## CaLa2NpN4 [Fmm2]
DFT (r2SCAN) results
hole effective mass along the a axis: 1.4 mₑ
effective mass of holes in the c direction: 3.4 mₑ
hole eff. mass (b direction): 7.0 mₑ

## K5AgO2Cl2 [Cmmm]
r²SCAN+rVV10 results
effective mass of holes in the c direction: 1.4 mₑ
hole effective mass along the a axis: 4.6 mₑ
hole eff. mass (b direction): 6.3 mₑ